DFT results

| crystal | space group | system | theory | remark | result | experimental value |
|---|---|---|---|---|---|---|
| Fe$_{7}$Te$_{6}$ | No. 35 | - | r2SCAN | the magnetic order is undecided | largest atomic magnetic moment 3.07 μB; magnetization 0.00 T; absolute spin polarisation at the Fermi level 0.00 %; FM stabilisation energy against the most favourable competing order -112 meV per magnetic atom | - |
| CaSb$_{2}$Te$_{4}$ | No. 166 | - | r2SCAN+rVV10 | - | V/N 33 Å³ per atom | - |
| C$_{3}$Mo$_{2}$Ti | No. 187 | - | r2SCAN | - | total magnetic moment per atom 0.0 μB/atom | - |
| Rh2MnAl | Fm-3m | - | r2SCAN | - | crystallographic density D$_{x}$ 8.79 g/cm^3; energy relative to competing phases -13 meV per atom; cohesive energy 5.27 eV atom⁻¹; N(E$_{F}$) 0.47 per eV per atom | - |
| As$_{2}$Hf$_{3}$Ru$_{3}$Si | No. 189 | - | r2SCAN | - | bulk modulus 213 GPa | - |
| anatase HfO$_{2}$ | - | temperature: 300 | Boltzmann equation in r2SCAN | - | BTE-calculated mean phonon thermal conductivity κ$_{ph}$ at 300 K using the r²SCAN functional 16.62 W/m-K; lattice thermal conductivity along the least conductive direction at 300 K (BTE, r2SCAN) 9.79 W/m-K; anisotropy factor κ$_{lat}$(max)/κ$_{lat}$(min) at T = 300 K from the BTE with the r2SCAN meta-GGA 2.05; r2SCAN BTE mode-averaged phonon linewidth normalized by frequency at 300 K 1.40 %; proportion of κ$_{L}$ due to wave-like phonon tunnelling at 300 K (Boltzmann equation, r2SCAN) 1.46 % | HfO2 (phase not stated): thermal conductivity = 1.14 W/(m K) (298 to 698 K) |
| zircon-type LuO$_{4}$V | - | temperature: 300 | Boltzmann equation in r2SCAN+U | - | average κ$_{lat}$ (r2SCAN+U, 300 K) 6.80 W/m-K; r2SCAN+U BTE phonon thermal conductivity κ$_{ph}$ in the direction of poorest heat conduction at 300 K 6.45 W/m-K; lattice thermal conductivity anisotropy κ$_{max}$/κ$_{min}$ at 300 K (r2SCAN+U, BTE) 1.17; average frequency-normalised phonon broadening at 300 K from r2SCAN+U Boltzmann transport calculations 2.30 %; proportion of κ$_{lat}$ due to intermode phonon tunnelling at 300 K (Boltzmann transport, r²SCAN+U) 5.00 % | thermal conductivity = 8 W/(m K) (single crystal, along c, undoped, approximate literature average) |
| calcite-type GaBO3 | R-3c | temperature: 300, grain: 20 | Boltzmann equation in PET-MAD, on a structure that the potential relaxed and DFT didn't | - | direction-averaged lattice thermal conductivity at 300 K from the phonon BTE with a machine-learning interatomic potential 15.33 W/m-K; lattice thermal conductivity along the most conductive direction at 300 K from the Boltzmann transport equation with a machine-learned potential 16.15 W/m-K; lattice thermal conductivity along the least conductive direction at 300 K (BTE, machine-learned potential) 14.92 W/m-K; lattice thermal conductivity anisotropy ratio κ$_{max}$/κ$_{min}$ at 300 K (BTE, machine-learned potential) 1.08; mean phonon thermal conductivity κ$_{ph}$ at 300 K for isotopically pure material (Boltzmann transport, machine-learned force field) 15.63 W/m-K; mean relative phonon linewidth at 300 K (BTE, machine-learning potential) 1.17 % | - |